Calculated properties

crystal; space group; case; method; remark; energy of substitution [eV]
VNb4TaN6; R3; Ti_V, 1 out of 4; PBEsol; -; -1.43
wolframite-type zinc molybdenum oxide; -; H_O (2-fold site), 1 out of 16; PBEsol; -; 3.84
V5BGe3; P63/mcm; Ga_B, 1 out of 4; LDA; doubtful: it includes the strain energy of another functional's geometry; 2.04
Sn2AsTe; R3m; P_As, 1 out of 7; r²SCAN+SOC; doubtful: it includes the strain energy of another functional's geometry; 0.18
Al2Ga3As3Sb2; C2; Ge_As (next to 4 Al), 1 out of 9; LDA; doubtful: it includes the strain energy of another functional's geometry; 1.34
BaCu3O4; Cmmm; Ti substituting for Cu (site 1 of 2), 1 in 12; PBEsol; -; -3.93
stannite copper zinc tin sulfide; -; Ca_Sn, 1 out of 4; r2SCAN; -; -1.76
Zn2CdSe3; Cc; P_Se (site 3 of 3), 1 out of 18; LDA; doubtful: it includes the strain energy of another functional's geometry; 1.95
HgIn4Te3; P2/c; Bi_Te (site 2 of 3), 1 out of 12; PET-OMAD-S (machine-learned potential); -; 0.73
Cu3RuO6; R-3; Rh_Ru (site 1 of 2), 1 out of 4; r2SCAN; doubtful; 1.26
Co8Nb2TaTi; P3m1; Fe_Co (site 4 of 4), 1 out of 24; PBEsol; -; -0.03
KCsCl2F2; I4mm; Ba_Cs, 1 out of 5; MACE-MPA-0+D3(BJ) (machine-learned potential); -; -4.26
ZnCu2SiSe2Te2; C2; Sb_Si, 1 out of 4; r2SCAN; -; 1.11
PtNb7; R-3m; Pd_Pt, 1 out of 4; HSE06; -; 1.09
Cr5Ba5O14; P-3m1; As_O (2-fold site), 1 out of 14; WC; "not the ground state; doubtful: it includes the strain energy of another functional's geometry"; 4.35
Ir5Sn7; I4mm; Ru substituting for Ir (9-fold site), 1 in 15; r²SCAN+rVV10; -; 0.33
Al3Cu2; P-3m1; Be_Cu, 1 out of 12; PBEsol; -; 1.13
damiaoite (In2Pt); -; Mg_In, 1 out of 16; r²SCAN+SOC; -; -0.30
Al2GaY; P4/mmm; Pb_Al, 1 out of 16; PBEsol; -; 0.57
GaIn4Mg2; P1; Si_In (site 8 of 8), 1 out of 16; r2SCAN; -; 0.88
AuCoSr2N; P4/mmm; Ag_Au, 1 out of 6; HSE06; doubtful: it includes the strain energy of another functional's geometry; 0.94
KCdCO₃F; P-6c2, hexagonal; rubidium incorporated on the potassium sublattice, 1 in every 6 substituted; r2SCAN; -; 0.05
AlPt3; I4/mcm; W_Pt (site 1 of 2), 1 out of 24; rMS-RPBEl; doubtful; 1.19
AlIn4P4As; Imm2; Sn_In (site 3 of 4), 1 out of 12; HSE06; doubtful: it includes the strain energy of another functional's geometry; 1.65
In3ScS6; R3; Se_S (site 2 of 2), 1 out of 18; HSE06; doubtful: it includes the strain energy of another functional's geometry; 0.19
W5Si3 (pentatungsten trisilicide); C2/c; Re_W (6-fold site), 1 out of 20; r2SCAN; -; 0.06
B1 gallium(III) nitride; -; Ru_Ga, 1 out of 16; r2SCAN; doubtful: the run may have ended in a false, metastable or unconverged electronic or spin state; 2.28
GaSH; P1; P_S (site 1 of 2), 1 out of 8; LDA; doubtful: it includes the strain energy of another functional's geometry; 2.16
Ti5S4; I4/m; N_S, 1 out of 12; SOGGA; doubtful: it includes the strain energy of another functional's geometry; 1.03
Cu2GeS2Se; Imm2; Mg_Cu, 1 out of 10; r²SCAN+rVV10; -; -1.44
ZrCu2Rb2S4; P-1; Ra_Rb, 1 out of 6; HSE06; doubtful: it includes the strain energy of another functional's geometry; -0.71
HgRhF6; R-3; Au substituting for Hg, 1 in 4; r2SCAN; doubtful; 2.14